According to DFT (r2SCAN), a (101)-oriented surface of lanthanum ruthenium arsenide (LaRu$_2$As$_2$) (I4/mmm) (As termination above Ru) has an outward relaxation of surface As atoms relative to the slab center of 0.04 Å. According to DFT (r2SCAN), a (110)-oriented surface of Ca-Be compound CaBe$_{13}$ (Fm$\bar{3}$c) (half a plane of CaBe termination above Be) has an outward relaxation of surface Be atoms relative to the slab center of -0.01 Å and an outward relaxation of surface Ca atoms relative to the slab center of 0.03 Å. According to DFT (r2SCAN), the (101) surface of Pd5CdP (P4/mmm) (ending in half a plane of Pd over Pd and Pd) has an outward relaxation of surface Pd atoms relative to the slab center of -0.20 Å. At the DFT (r2SCAN) level, a (111)-oriented surface of calcium silver oxide (Ca$_5$AgO$_6$) (C2/m) (Ca$_2$O$_2$ termination above CaAgO$_2$) shows an outward relaxation of surface O atoms relative to the slab center of -0.03 Å and an outward relaxation of surface Ca atoms relative to the slab center of 0.02 Å. At the DFT (r2SCAN) level, the (011) surface of Sr2SiO4 (Fddd) (ending in Sr over O) shows an outward relaxation of surface Sr atoms relative to the slab center of -0.29 Å. According to r2SCAN+rVV10, the C$_{10}$H$_8$CdCl$_2$N$_2$ (010) surface (Pban) (2 H termination above 2 H and Cl) has an outward relaxation of surface H atoms relative to the slab center of -0.01 Å. At the DFT (r2SCAN) level, a (103)-oriented surface of Sc-Sn compound ScSn$_2$ (I4$_1$/amd) (Sn termination above Sn, Sn and Sc) shows an outward relaxation of surface Sn atoms relative to the slab center of -0.28 Å. At the DFT (r2SCAN) level, the Zr$_2$CO (10$\bar{1}$1) surface (R$\bar{3}$m) (half a plane of O termination above Zr) shows an outward relaxation of surface O atoms relative to the slab center of -0.29 Å. At the DFT (r2SCAN) level, the (100) surface of Y4Mg3Ru2 (P2/m) (ending in half a plane of Mg over Y) shows an outward relaxation of surface Mg atoms relative to the slab center of -0.36 Å. According to DFT (r2SCAN), the ordered ZnSe$_{0.2}$S$_{0.8}$ (1110) surface (I$\bar{4}$m2) (Zn$_5$SeS$_4$ termination above Zn$_5$SeS$_4$) has an outward relaxation of surface Zn atoms relative to the slab center of -0.44 Å, an outward relaxation of surface S atoms relative to the slab center of 0.10 Å and an outward relaxation of surface Se atoms relative to the slab center of 0.27 Å. According to DFT (r2SCAN), the (101) surface of D022-TiGa3 (I4/mmm) (ending in half a plane of Ga over Ga and Ti) has an outward relaxation of surface Ga atoms relative to the slab center of -0.17 Å. At the DFT (r2SCAN) level, a (001)-oriented surface of barium calcium copper oxide (BaCaCuO$_3$) (C2/m) (Ba termination above O) (remark: The ionisation energy lies outside the usual range, so it may be wrong) shows an outward relaxation of surface Ba atoms relative to the slab center of -0.16 Å. At the DFT (r2SCAN) level, a (100)-oriented surface of vanadium iron germanide (V$_2$FeGe) (Ama2) (half a plane of V termination above VFeGe) shows an outward relaxation of surface V atoms relative to the slab center of -0.03 Å. At the DFT (r2SCAN) level, the (100) surface of TiMnAl2 (P4/mmm) (ending in half a plane of Al over TiMn) shows an outward relaxation of surface Al atoms relative to the slab center of -0.10 Å. According to DFT (r2SCAN), a (101)-oriented surface of yttrium ruthenium silicide (YRuSi) (Pnma) (Y termination above YSi) has an outward relaxation of surface Y atoms relative to the slab center of -0.05 Å. According to DFT (r2SCAN), a (101)-oriented surface of barium manganese germanide (BaMn$_2$Ge$_2$) (I4/mmm) (half a plane of Ba termination above Mn) has an outward relaxation of surface Ba atoms relative to the slab center of -0.11 Å.